1. InGaZnO4 with an amorphous structure, O atom (bonded to 1 In, 1 Ga and 2 Zn; 3.50 Å from the defect) at an O vacancy (charge +2; the missing O was bonded to 2 In, 1 Ga and 1 Zn; nearest metals Ga at 2.1 Å, In at 2.4 Å, Zn at 2.6 Å, In at 2.8 Å and Zn at 3.2 Å): LAK on r2SCAN geometries (remark: such values missed their lab check; a learned potential made the glass; includes a lasting rearrangement of the glass) ¹⁷O NMR quadrupolar coupling parameter C_Q 2.93 MHz